| Formula | Space group | Case | observed | Functional | Result |
|---|---|---|---|---|---|
| La47Ni15ZnC | Cm | - | - | r²SCAN | density 6.45 g/cm³; energy above competing phases 25 meV/atom; cohesive energy 4.27 eV/atom; states at Fermi level 1.03 per eV per atom |
| AgIn$_{3}$Se$_{5}$ (silver indium selenide) | P1, triclinic | - | - | r²SCAN+rVV10 | density 5.60 g/cm³; energy above competing phases 1 meV/atom; cohesive energy 3.33 eV/atom |
| Ti$_{9}$Ge$_{2}$N$_{8}$ | P6$_{3}$/mmc, hexagonal | - | - | r²SCAN | density 5.66 g/cm³; energy above competing phases 30 meV/atom; cohesive energy 6.32 eV/atom; states at Fermi level 0.40 per eV per atom |
| RbPd$_{2}$As$_{2}$ (rubidium palladium arsenide) | C2/m, monoclinic | - | - | r²SCAN | density 5.92 g/cm³; energy above competing phases -33 meV/atom; cohesive energy 3.48 eV/atom; states at Fermi level 0.27 per eV per atom |
| Ta$_{2}$WC$_{3}$ (tantalum tungsten carbide) | Immm, orthorhombic | - | - | r²SCAN | density 14.83 g/cm³; energy above competing phases 154 meV/atom; cohesive energy 8.15 eV/atom; states at Fermi level 0.36 per eV per atom |
| Li$_{2}$Ag$_{8}$Pb$_{5}$Mg$_{5}$S$_{20}$ | C2, monoclinic | - | - | r²SCAN+rVV10 | density 4.65 g/cm³; energy above competing phases 125 meV/atom; cohesive energy 3.49 eV/atom |
| RbNi$_{12}$CuZn$_{9}$Sb$_{2}$ | P4/mmm, tetragonal | - | - | r²SCAN | density 7.95 g/cm³; cohesive energy 3.38 eV/atom; states at Fermi level 0.298 per eV per atom |
| Sn$_{2}$Nb$_{2}$O$_{7}$ (tin niobium oxide) | P1, triclinic | - | - | r²SCAN+rVV10 | density 5.68 g/cm³; energy above competing phases 44 meV/atom; cohesive energy 6.05 eV/atom |
| Cu$_{2}$Nb$_{2}$Se$_{3}$S | P2$_{1}$/c, monoclinic | no spin | - | r²SCAN+rVV10 | density 6.76 g/cm³; cohesive energy 4.89 eV/atom; states at Fermi level 0.032 per eV per atom |
| MgAl$_{2}$GeO$_{6}$ | R3, rhombohedral | - | - | r²SCAN | density 4.56 g/cm³; energy above competing phases 46 meV/atom; cohesive energy 5.77 eV/atom |
| Gd$_{14}$Cu$_{13}$AuO$_{42}$ (gadolinium copper gold oxide) | R$\bar{3}$, rhombohedral | - | - | r²SCAN | density 8.39 g/cm³; energy above competing phases 68 meV/atom; cohesive energy 5.44 eV/atom |
| Chevrel-phase CuMo$_{3}$S$_{4}$ | P$\bar{1}$, triclinic | - | CuMo3S4 (rhombohedral Chevrel phase, R-3): density = 5.82 g/cm³ | r²SCAN | density 5.82 g/cm³; energy above competing phases 24 meV/atom; cohesive energy 4.78 eV/atom; states at Fermi level 0.61 per eV per atom |